Simulation summary

La6Ni23(111) surface (Fm-3m)
functional: r2SCAN meta-GGA
surface energy per unit area: 1.45 J/m^2

Sc2Nb3Mn9Al(001) surface (C2)
functional: r2SCAN meta-GGA
surface energy per unit area: 1.84 J/m^2

Ti4V4N7(110) surface (I4/mmm)
functional: r2SCAN meta-GGA
surface energy per unit area: 1.56 J/m^2

Mg2GeO4(210) surface (Fd-3m)
functional: r2SCAN meta-GGA
surface energy per unit area: 1.92 J/m^2

Cd4O3Te(100) surface (P-43m)
functional: r2SCAN meta-GGA
surface energy per unit area: 0.33 J/m^2

NaLiHgO2(101) surface (P4/nmm)
functional: r2SCAN meta-GGA
surface energy per unit area: 0.17 J/m^2

MnPdPt (I4/mmm), (114) surface
functional: r2SCAN meta-GGA
surface energy per unit area: 1.75 J/m^2

Sc3Co4Pd2In2Sn(100) surface (Immm)
functional: r2SCAN meta-GGA
surface energy per unit area: 1.51 J/m^2

tetragonal Mo5Si3(411) surface
functional: r2SCAN meta-GGA
surface energy per unit area: 2.58 J/m^2

SmCoSi2(110) surface (Cmcm), nonmagnetic calculation
functional: r2SCAN meta-GGA
surface energy per unit area: 1.61 J/m^2

CdSiN2(100) surface (Pna21)
functional: r2SCAN meta-GGA
surface energy per unit area: 1.72 J/m^2

orthorhombic Mn2B(115) surface
functional: r2SCAN meta-GGA
surface energy per unit area: 2.79 J/m^2

Rb4Ba6Ni5Ir5O30(01-15) surface (R-3m)
functional: r2SCAN meta-GGA
surface energy per unit area: 0.74 J/m^2

Co2Pd4P(113) surface (P4/mmm)
functional: r2SCAN meta-GGA
surface energy per unit area: 1.53 J/m^2

Hf4Fe7Co(10-10) surface (P-62m)
functional: r2SCAN meta-GGA
surface energy per unit area: 2.66 J/m^2

Tl2BaTe2O8(0001) surface (R-3m)
functional: r2SCAN meta-GGA
surface energy per unit area: 0.18 J/m^2

NaSrNbVO6(102) surface (I4122)
functional: r2SCAN meta-GGA
surface energy per unit area: 1.26 J/m^2

TaRu3B(310) surface (Pm-3m)
functional: r2SCAN meta-GGA
surface energy per unit area: 2.78 J/m^2

V3Rh2(103) surface (I4/mmm)
functional: r2SCAN meta-GGA
surface energy per unit area: 2.38 J/m^2

La2O2Se(102) surface (I4/mmm)
functional: r²SCAN+rVV10
surface energy per unit area: 0.96 J/m^2

RbTlBr4(101) surface (I41/a)
functional: r²SCAN+rVV10
surface energy per unit area: 0.18 J/m^2

MoMn4Fe3(10-11) surface (R-3m)
functional: r2SCAN meta-GGA
surface energy per unit area: 2.01 J/m^2

Na3Co4Sn13(210) surface (Pm-3n), nonmagnetic calculation
functional: r2SCAN meta-GGA
surface energy per unit area: 0.66 J/m^2

YMgCu4(110) surface (F-43m)
functional: r2SCAN meta-GGA
surface energy per unit area: 1.55 J/m^2

Ti2MoFe6(11-29) surface (R-3m)
functional: r2SCAN meta-GGA
surface energy per unit area: 2.58 J/m^2

Fe6CoPt2(105) surface (I4/mmm)
functional: r2SCAN meta-GGA
surface energy per unit area: 2.20 J/m^2

Ba3Sn4Ge2(01-12) surface (P-3m1)
functional: r2SCAN meta-GGA
surface energy per unit area: 0.57 J/m^2

Ca3DyAlTi3O12(010) surface (Pc)
functional: r2SCAN meta-GGA
surface energy per unit area: 1.36 J/m^2

2H-Ge(21-30) surface
functional: r2SCAN meta-GGA
surface energy per unit area: 1.03 J/m^2
expt.: Ge (Fd-3m): surface energy = 1.06 J/m² ({111} implied)

SrSeS2(100) surface (P-421m)
functional: r²SCAN+rVV10
surface energy per unit area: 0.54 J/m^2

MnFeAs(10-11) surface (P-62m)
functional: r2SCAN meta-GGA
surface energy per unit area: 0.97 J/m^2

Co3AlTiO8(10-11) surface (R-3m), nonmagnetic calculation
functional: r2SCAN meta-GGA
remark: may be polar
surface energy per unit area: 1.62 J/m^2